Relaxed structures from a DFT study of NH2 adsorbed on bare α-Al2O3(1-102)

They can include metastable forms and reference structures, such as a clean host or a free molecule. Learned potentials proposed many of the starting structures, and made any amorphous part.

A slab (Al60H2NO90, net moment 1 μB), relaxed in r2SCAN+rVV10 with the first 50 atoms held:
153
Lattice="10.7983 0 0 0.6738 11.2722 0 0 0 26" pbc="T T F"
O 1.942 0.214 5
O 6.597 0.615 5
O 8.556 2.468 5
O 2.412 2.869 5
O 4.371 4.723 5
O 9.026 5.123 5
O 10.985 6.977 5
O 4.841 7.378 5
O 6.8 9.231 5
O 0.657 9.632 5
Al 8.32 0.701 5.405
Al 1.066 1.7 5.405
Al 4.136 2.955 5.405
Al 7.68 3.955 5.405
Al 10.749 5.21 5.405
Al 3.495 6.209 5.405
Al 6.565 7.464 5.405
Al 10.109 8.464 5.405
Al 2.38 9.719 5.405
Al 5.924 10.718 5.405
O 10.227 0.906 5.92
O 4.373 1.151 5.92
O 6.042 3.16 5.92
O 10.987 3.405 5.92
O 1.858 5.415 5.92
O 6.802 5.66 5.92
O 8.472 7.669 5.92
O 2.618 7.914 5.92
O 4.287 9.924 5.92
O 9.231 10.169 5.92
Al 2.884 0.315 6.686
Al 6.163 1.457 6.686
Al 9.498 2.569 6.686
Al 1.978 3.712 6.686
Al 5.314 4.824 6.686
Al 8.592 5.966 6.686
Al 1.129 7.078 6.686
Al 4.408 8.221 6.686
Al 7.743 9.333 6.686
Al 11.021 10.475 6.686
O 7.975 1.323 7.135
O 1.775 1.754 7.135
O 3.791 3.577 7.135
O 8.389 4.008 7.135
O 10.404 5.831 7.135
O 4.204 6.263 7.135
O 6.22 8.086 7.135
O 10.818 8.517 7.135
O 2.035 10.34 7.135
O 6.633 10.772 7.135
O 5.487 1.725 8.41
O 10.096 2.151 8.412
O 1.302 3.978 8.413
O 5.91 4.406 8.411
O 7.916 6.235 8.412
O 1.725 6.66 8.411
O 3.731 8.489 8.412
O 8.338 8.916 8.412
O 10.345 10.743 8.412
O 4.151 11.17 8.411
Al 8.594 0.927 8.804
Al 1.108 2.05 8.806
Al 4.407 3.179 8.804
Al 7.719 4.305 8.804
Al 11.024 5.435 8.803
Al 3.534 6.56 8.803
Al 6.836 7.691 8.803
Al 10.147 8.817 8.803
Al 2.656 9.949 8.806
Al 5.957 11.071 8.802
O 7.096 0.096 9.496
O 1.235 0.346 9.505
O 2.913 2.348 9.502
O 7.849 2.599 9.498
O 9.527 4.604 9.497
O 3.662 4.852 9.498
O 5.34 6.858 9.496
O 10.277 7.11 9.496
O 1.156 9.115 9.497
O 6.091 9.364 9.498
Al 3.035 0.645 10.213
Al 6.353 1.766 10.188
Al 9.661 2.897 10.191
Al 2.164 4.018 10.195
Al 5.468 5.151 10.188
Al 8.78 6.278 10.186
Al 1.285 7.408 10.188
Al 4.592 8.533 10.191
Al 7.895 9.664 10.19
Al 11.212 10.785 10.193
O 4.85 0.544 10.576
O 9.459 0.969 10.581
O 0.671 2.792 10.589
O 5.277 3.224 10.579
O 7.279 5.055 10.581
O 1.088 5.479 10.581
O 3.093 7.307 10.581
O 7.702 7.736 10.582
O 9.705 9.562 10.583
O 3.518 9.99 10.585
O 2.39 0.93 11.9
O 6.975 1.359 11.859
O 8.982 3.196 11.856
O 2.786 3.624 11.862
O 4.795 5.448 11.857
O 9.395 5.884 11.858
O 0.612 7.702 11.857
O 5.217 8.124 11.856
O 7.22 9.965 11.863
O 1.026 10.389 11.862
Al 5.418 0.13 12.298
Al 8.787 1.238 12.304
Al 1.283 2.358 12.323
Al 4.591 3.484 12.302
Al 7.877 4.638 12.303
Al 0.41 5.744 12.304
Al 3.684 6.886 12.304
Al 7.025 7.996 12.304
Al 10.302 9.139 12.302
Al 2.854 10.287 12.325
O 10.567 1.542 13.074
O 4.739 1.793 13.052
O 6.389 3.807 13.065
O 0.527 4.048 13.065
O 2.2 6.053 13.072
O 7.146 6.301 13.075
O 8.809 8.309 13.069
O 2.959 8.554 13.074
O 4.636 10.533 13.061
O 9.568 10.808 13.074
Al 6.625 2.008 13.561
Al 9.698 3.251 13.579
Al 2.434 4.252 13.585
Al 5.507 5.5 13.58
Al 9.052 6.503 13.586
Al 1.323 7.761 13.582
Al 4.864 8.748 13.574
Al 7.938 10.01 13.577
Al 0.669 11.005 13.584
Al 3.101 0.995 13.767
O 6.389 0.229 14.025
O 8.343 2.084 13.991
O 2.181 2.503 14.008
O 4.162 4.33 13.995
O 8.818 4.736 13.993
O 10.774 6.591 13.993
O 4.632 6.985 13.994
O 6.587 8.85 14.005
O 11.231 9.238 13.993
O 2.379 11.089 14.011
H 4.983 0.25 15.337
N 4.019 0.608 15.452
H 3.701 0.646 16.416
